DFT-r2SCAN run on phosphorus at the Σ5 [001](310) symmetrical tilt grain boundary in fcc copper, on Cu sites, solute coverage 4.95 atoms/nm² finished: d_min(P-Cu) = 2.25 Å, Bader charge on the phosphorus solute = -0.54 e, grain boundary expansion relative to the clean boundary, measured along the boundary normal = 0.05 Å